Relaxed structures from a DFT study of interstitial O near the interface of Al2O3 on cation-terminated In0.5Ga0.5As(001)

They can include metastable forms and reference structures, such as a clean host or a free molecule. Learned potentials proposed many of the starting structures, and made any amorphous part.

A periodic cell (Al58As48Ga28H2In28O99, charge -1, net moment 1 μB), relaxed in HSE06:
263
Lattice="11.849 0 0 0 11.7451 0 0.4268 0.5867 31.418" pbc="T T T"
In 0.529 0.043 0.02
Ga 9.185 3.129 0.068
O 7.887 10.582 0.114
Ga 2.634 3.277 0.257
In 11.429 6.647 0.303
In 6.177 0.095 0.438
In 5.795 6.365 0.45
Ga 3.214 8.976 0.761
Ga 9.025 9.309 0.848
O 4.728 7.967 1.268
As 7.697 1.831 1.657
As 4.221 4.674 1.701
As 10.304 4.714 1.677
As 1.529 7.553 1.814
As 1.624 1.667 1.85
As 7.7 7.504 1.873
As 4.342 10.833 1.932
As 10.563 10.839 1.904
In 5.782 8.892 2.99
In 5.976 3.269 3.073
In 11.885 3.246 3.164
Ga 8.967 0.36 3.27
Ga 2.964 6.123 3.252
Ga 8.986 6.055 3.311
In 0.096 9.163 3.302
Ga 3.001 0.441 3.434
As 7.533 10.484 4.543
As 10.301 1.843 4.734
As 1.633 4.642 4.724
As 7.536 4.649 4.719
As 4.306 7.626 4.73
As 10.341 7.623 4.721
As 4.482 1.857 4.759
As 1.701 10.581 4.805
In 6.064 0.246 6.106
Ga 8.918 9.14 6.1
In 11.891 0.332 6.177
Ga 8.921 3.239 6.219
Ga 3.044 3.257 6.212
In 5.97 6.196 6.154
In 11.927 6.163 6.188
Ga 3.039 9.109 6.253
As 7.593 7.652 7.618
As 10.306 10.565 7.619
As 7.586 1.729 7.663
As 1.677 1.765 7.657
As 4.412 4.72 7.665
As 10.319 4.701 7.661
As 1.665 7.625 7.683
As 4.443 10.59 7.65
Ga 3.049 0.294 9.11
Ga 8.97 0.278 9.116
In 6 3.229 9.113
In 11.917 3.227 9.124
Ga 3.042 6.167 9.128
Ga 8.956 6.186 9.096
In 6.001 9.099 9.119
In 11.887 9.105 9.103
As 10.345 1.735 10.598
As 4.411 1.762 10.585
As 1.657 4.719 10.584
As 7.609 4.712 10.572
As 4.427 7.602 10.596
As 10.335 7.61 10.595
As 1.652 10.569 10.56
As 7.609 10.55 10.591
In 6.047 0.322 12.041
Ga 3.028 3.246 12.012
Ga 8.989 3.249 12.025
Ga 3.001 9.065 11.987
Ga 8.957 9.062 12.048
In 11.935 0.272 12.087
In 6.042 6.164 12.09
In 11.933 6.167 12.099
As 4.398 10.528 13.375
As 1.654 1.833 13.499
As 7.629 1.827 13.506
As 4.416 4.671 13.499
As 10.318 10.505 13.514
As 10.363 4.66 13.562
As 7.65 7.603 13.592
As 1.664 7.662 13.567
Ga 3.076 0.292 14.77
Ga 8.996 0.312 14.908
Ga 3.057 6.135 14.946
In 5.991 9.159 14.904
In 5.971 3.214 15.014
In 11.938 3.237 15.113
Ga 9.017 6.083 15.079
In 11.81 9.016 15.076
As 1.603 10.723 16.227
As 4.52 1.488 16.343
As 7.467 10.774 16.32
As 4.512 7.576 16.381
As 10.383 1.608 16.507
As 7.637 4.562 16.536
As 1.779 4.714 16.5
As 10.395 7.449 16.682
Ga 2.907 9.063 17.403
Ga 8.77 9.115 17.506
Ga 3.094 2.919 17.653
In 6.412 6.456 17.819
In 0.428 0.511 18.038
Ga 8.875 2.837 18.013
O 1.539 8.002 18.139
In 6.104 0.403 18.287
In 0.505 6.194 18.305
O 7.384 8.172 18.386
O 1.654 2.122 18.602
O 7.867 1.498 18.922
O 4.361 3.338 18.965
H 9.637 3.743 19.021
O 2.844 10.015 19.08
O 8.78 10.156 19.127
O 3.437 6.035 19.543
O 4.363 0.705 19.586
Al 1.384 8.977 19.579
O 0.788 4.623 19.749
O 5.759 10.261 19.667
Al 4.622 4.834 19.82
O 6.108 5.83 19.804
Al 7.247 9.301 19.762
O 11.535 9.331 19.829
O 11.687 11.758 19.952
Al 1.208 2.959 20.09
Al 10.227 10.638 20.138
Al 4.071 10.792 20.135
O 11.823 6.945 20.44
Al 4.416 2.237 20.595
Al 8.053 1.462 20.746
O 11.505 2.5 20.789
O 6.314 2.19 20.89
O 2.305 8.306 20.928
Al 3.17 6.819 21.031
O 9.609 0.477 21.101
O 2.655 2.947 21.113
Al 0.529 5.513 21.23
O 7.245 8.202 21.182
Al 11.042 8.322 21.316
O 4.814 4.015 21.401
Al 6.254 6.708 21.381
O 9.633 9.52 21.409
O 8.615 3.081 21.485
Al 11.458 0.857 21.638
O 3.225 10.609 21.769
Al 10.344 3.281 21.921
Al 6.754 3.657 21.911
O 7.386 11.902 21.898
O 2.174 5.662 21.985
O 4.622 6.959 22.02
O 4.356 1.153 22.159
O 11.033 4.895 22.201
O 7.006 5.406 22.33
O 1.298 0.932 22.363
Al 2.183 9.247 22.43
Al 3.135 4.109 22.467
O 9.943 7.362 22.453
Al 8.539 8.527 22.489
O 0.372 9.026 22.494
Al 6.033 1.05 22.614
Al 9.007 11.461 22.798
Al 2.906 12.081 22.816
O 10.891 11.421 22.997
O 11.065 2.289 23.206
O 6.576 2.653 23.349
Al 10.374 6.007 23.468
O 1.674 3.752 23.627
O 2.879 8.106 23.612
O 4.22 4.822 23.71
O 8.553 9.923 23.658
Al 1.116 2.057 23.777
O 7.619 7.632 23.791
Al 11.825 10.203 23.773
O 8.889 1.141 23.927
Al 3.852 6.617 23.881
Al 7.455 5.917 23.99
O 1.806 10.375 23.98
O 9.063 5.094 24.18
O 2.86 1.294 24.335
O 11.826 6.331 24.427
O 6.238 12.15 24.359
Al 7.382 1.734 24.598
Al 1.259 5.095 24.77
Al 10.374 1.651 24.872
O 5.202 6.849 24.95
Al 2.398 9.053 25.033
Al 8.131 8.883 25.09
O 12.151 1.425 25.196
O 6.883 4.813 25.218
O 11.064 9.521 25.192
Al 5.103 4.777 25.281
O 2.692 5.933 25.316
O 9.513 7.496 25.51
O 6.355 9.473 25.459
O 10.323 3.321 25.746
Al 8.627 4.102 25.693
Al 11.437 7.742 25.673
Al 3.759 1.506 25.864
O 4.687 3.074 25.946
Al 6.111 11.178 25.854
O 7.901 2.499 26.038
O 1.274 8.299 26.13
Al 5.315 8.176 26.184
O 3.682 9.014 26.152
O 9.81 12.203 26.227
O 1.095 4.306 26.341
O 4.641 11.855 26.52
O 8.661 9.661 26.642
Al 10.336 10.47 26.656
Al 0.798 1.036 26.812
O 4.635 5.332 26.997
Al 9.442 6.629 27.049
O 12.133 11.163 27.015
O 2.448 1.504 27.088
Al 11.469 3.654 27.094
Al 2.696 5.119 27.075
O 11.213 6.583 27.054
O 6.752 7.418 27.122
O 8.859 4.993 27.218
O 7.004 12.041 27.167
Al 8.537 1.21 27.322
Al 2.594 8.17 27.484
Al 4.948 3.647 27.732
O 11.636 2.057 27.851
O 2.001 6.508 28.011
O 4.347 7.669 27.968
Al 7.74 8.811 27.998
Al 5.813 6.243 28.14
O 3.177 3.799 28.222
O 10.846 9.445 28.184
O 6.155 9.707 28.314
Al 5.46 12.112 28.328
O 9.007 2.583 28.434
O 6.443 4.531 28.424
O 4.972 2.087 28.471
Al 12.175 6.214 28.465
O 8.956 7.447 28.459
O 1.95 9.543 28.612
Al 12.217 10.426 28.587
Al 3.135 1.944 28.734
Al 8.2 4.14 28.706
O 11.817 4.493 28.68
O 9.271 11.99 28.793
O 3.742 11.899 29.09
Al 10.554 1.434 29.176
Al 5.204 8.583 29.222
Al 10.047 8.46 29.462
O 8.466 9.466 29.512
O 11.501 7.194 29.698
Al 2.993 10.496 29.711
O 11.781 11.774 29.682
O 6.001 7.093 29.782
Al 8.099 11.125 29.77
O 6.549 11.999 29.812
O 1.8 2.111 29.921
Al 0.676 3.49 30.002
O 8.629 4.616 30.305
O 4.128 9.324 30.328
O 10.971 2.618 30.561
H 4.184 3.275 30.76
O 1.495 4.618 31.056
O 10.498 8.844 31.17
O 2.202 10.733 31.238

A periodic cell (Al58As48Ga28H2In28O99, charge -1, net moment 1 μB), relaxed in HSE06:
263
Lattice="11.849 0 0 0 11.7451 0 0.4268 0.5867 31.418" pbc="T T T"
In 0.531 0.034 0.022
Ga 9.204 3.13 0.06
O 7.88 10.563 0.118
Ga 2.669 3.287 0.255
In 11.439 6.636 0.302
In 6.201 0.101 0.441
In 5.794 6.41 0.465
Ga 3.197 8.985 0.762
Ga 9.037 9.303 0.848
O 4.804 8.107 1.262
As 7.697 1.852 1.647
As 4.229 4.706 1.699
As 10.347 4.681 1.677
As 1.697 1.629 1.834
As 1.537 7.547 1.818
As 7.74 7.476 1.871
As 10.569 10.838 1.893
As 4.28 10.891 1.913
In 5.853 8.84 3.026
In 5.974 3.287 3.062
Ga 8.977 0.375 3.233
In 0.082 3.211 3.165
Ga 9.019 6.014 3.304
Ga 2.958 6.117 3.259
In 0.105 9.166 3.291
Ga 3.009 0.446 3.533
As 7.507 10.526 4.523
As 10.3 1.841 4.725
As 1.626 4.649 4.735
As 7.532 4.654 4.716
As 4.287 7.639 4.732
As 10.338 7.625 4.703
As 4.491 1.899 4.786
As 1.678 10.582 4.833
In 6.049 0.261 6.116
In 5.965 6.196 6.145
Ga 8.893 9.115 6.071
In 11.873 0.338 6.189
Ga 8.92 3.241 6.204
Ga 3.037 3.278 6.225
In 11.914 6.171 6.187
Ga 3.032 9.116 6.262
As 7.574 7.659 7.616
As 10.271 10.563 7.6
As 7.582 1.741 7.661
As 1.663 1.777 7.659
As 4.403 4.738 7.673
As 10.307 4.707 7.657
As 1.651 7.633 7.685
As 4.431 10.6 7.657
Ga 3.035 0.303 9.107
Ga 8.957 0.279 9.108
In 5.994 3.237 9.108
In 11.908 3.237 9.123
Ga 3.032 6.179 9.13
Ga 8.947 6.19 9.088
In 5.993 9.108 9.119
In 11.867 9.113 9.091
As 10.332 1.741 10.591
As 4.399 1.772 10.581
As 1.646 4.73 10.585
As 7.597 4.722 10.571
As 4.415 7.615 10.597
As 10.321 7.618 10.59
As 1.633 10.578 10.553
As 7.597 10.561 10.593
In 6.035 0.332 12.038
Ga 3.018 3.254 12.007
Ga 8.978 3.255 12.019
Ga 2.986 9.075 11.981
Ga 8.946 9.069 12.044
In 11.924 0.281 12.083
In 6.031 6.172 12.087
In 11.922 6.177 12.096
As 4.385 10.537 13.371
As 1.644 1.841 13.496
As 7.619 1.835 13.504
As 4.406 4.678 13.496
As 10.308 10.512 13.512
As 10.352 4.667 13.557
As 7.639 7.611 13.591
As 1.653 7.671 13.565
Ga 3.065 0.299 14.768
Ga 8.987 0.318 14.906
Ga 3.047 6.142 14.942
In 5.98 9.167 14.899
In 5.962 3.221 15.011
In 11.929 3.245 15.108
Ga 9.008 6.087 15.074
In 11.801 9.024 15.073
As 1.596 10.727 16.227
As 4.514 1.492 16.339
As 7.462 10.776 16.32
As 4.505 7.581 16.378
As 10.376 1.615 16.504
As 7.629 4.566 16.535
As 1.774 4.718 16.498
As 10.388 7.451 16.679
Ga 2.9 9.065 17.401
Ga 8.764 9.116 17.505
Ga 3.09 2.921 17.651
In 6.404 6.459 17.817
In 0.422 0.515 18.035
Ga 8.87 2.841 18.011
O 1.535 8.002 18.14
In 6.101 0.404 18.283
In 0.497 6.195 18.302
O 7.379 8.172 18.387
O 1.652 2.122 18.601
O 7.865 1.498 18.922
O 4.359 3.337 18.965
H 9.63 3.747 19.022
O 2.84 10.015 19.081
O 8.778 10.153 19.129
O 3.44 6.034 19.543
O 4.363 0.703 19.586
Al 1.382 8.975 19.58
O 0.789 4.622 19.748
O 5.756 10.257 19.67
Al 4.624 4.832 19.819
O 6.11 5.828 19.804
Al 7.244 9.3 19.763
O 11.533 9.329 19.832
O 11.686 11.755 19.95
Al 1.209 2.958 20.089
Al 10.227 10.635 20.138
Al 4.07 10.79 20.134
O 11.822 6.944 20.442
Al 4.415 2.235 20.593
Al 8.054 1.459 20.745
O 11.506 2.498 20.79
O 6.315 2.187 20.893
O 2.306 8.304 20.928
Al 3.172 6.818 21.031
O 9.61 0.475 21.102
O 2.656 2.946 21.113
Al 0.531 5.512 21.228
O 7.245 8.2 21.185
Al 11.042 8.32 21.317
O 4.815 4.013 21.401
Al 6.255 6.705 21.38
O 9.633 9.521 21.414
O 8.616 3.078 21.486
Al 11.46 0.854 21.635
O 3.226 10.607 21.77
Al 10.345 3.278 21.921
Al 6.756 3.654 21.911
O 7.387 11.9 21.899
O 2.176 5.66 21.986
O 4.623 6.956 22.022
O 4.357 1.152 22.16
O 11.035 4.892 22.2
O 7.008 5.403 22.33
O 1.299 0.928 22.363
Al 2.184 9.244 22.43
Al 3.138 4.107 22.466
O 9.943 7.36 22.455
Al 8.539 8.524 22.491
O 0.373 9.022 22.495
Al 6.034 1.049 22.612
Al 9.009 11.457 22.797
Al 2.908 12.08 22.814
O 10.893 11.419 22.998
O 11.066 2.288 23.208
O 6.578 2.65 23.35
Al 10.377 6.002 23.467
O 1.677 3.748 23.628
O 2.88 8.102 23.613
O 4.223 4.819 23.711
O 8.553 9.92 23.662
Al 1.117 2.055 23.776
O 7.62 7.627 23.795
Al 11.826 10.199 23.773
O 8.892 1.136 23.929
Al 3.856 6.614 23.879
Al 7.459 5.912 23.989
O 1.806 10.371 23.982
O 9.067 5.089 24.181
O 2.862 1.291 24.335
O 11.829 6.326 24.428
O 6.24 12.147 24.359
Al 7.385 1.731 24.597
Al 1.262 5.091 24.771
Al 10.377 1.647 24.873
O 5.202 6.844 24.955
Al 2.398 9.049 25.033
Al 8.132 8.879 25.092
O 12.154 1.42 25.195
O 6.886 4.81 25.219
O 11.065 9.515 25.192
Al 5.105 4.777 25.283
O 2.696 5.927 25.319
O 9.516 7.491 25.513
O 6.356 9.468 25.466
Al 8.63 4.097 25.693
Al 11.439 7.735 25.673
O 10.326 3.316 25.75
Al 3.763 1.503 25.863
O 4.689 3.072 25.948
Al 6.115 11.175 25.854
O 7.902 2.494 26.039
O 1.275 8.292 26.131
Al 5.314 8.17 26.188
O 3.682 9.01 26.153
O 9.813 12.198 26.23
O 1.098 4.3 26.342
O 4.645 11.851 26.52
O 8.662 9.655 26.645
Al 10.339 10.463 26.654
Al 0.803 1.029 26.81
O 4.639 5.327 27.003
O 12.137 11.156 27.012
O 2.452 1.495 27.088
Al 11.474 3.647 27.096
Al 2.7 5.112 27.075
Al 9.446 6.623 27.05
O 11.217 6.575 27.054
O 6.754 7.416 27.13
O 8.861 4.989 27.218
O 7.008 12.035 27.172
Al 8.54 1.206 27.324
Al 2.596 8.163 27.482
Al 4.952 3.641 27.735
O 11.641 2.049 27.851
O 2.007 6.501 28.012
O 4.352 7.669 27.967
Al 7.745 8.805 28.001
Al 5.817 6.239 28.147
O 3.18 3.791 28.223
O 10.85 9.437 28.183
O 6.163 9.709 28.327
Al 5.465 12.105 28.329
O 9.011 2.579 28.436
O 6.448 4.527 28.432
O 4.977 2.08 28.472
Al 12.18 6.206 28.463
O 8.961 7.44 28.461
O 1.952 9.536 28.61
Al 12.22 10.419 28.583
Al 3.141 1.935 28.733
Al 8.207 4.137 28.707
O 11.829 4.484 28.684
O 9.272 11.986 28.801
O 3.749 11.887 29.091
Al 10.562 1.425 29.176
Al 5.206 8.582 29.223
Al 10.054 8.451 29.462
O 8.474 9.459 29.515
O 11.508 7.186 29.698
Al 2.996 10.485 29.706
O 11.787 11.764 29.68
O 6.002 7.096 29.792
Al 8.098 11.115 29.771
O 6.55 11.996 29.82
O 1.809 2.097 29.922
Al 0.693 3.48 30.004
O 8.65 4.62 30.299
O 4.12 9.306 30.333
O 10.984 2.608 30.561
H 4.209 3.289 30.747
O 1.513 4.6 31.066
O 10.507 8.835 31.171
O 2.209 10.725 31.236
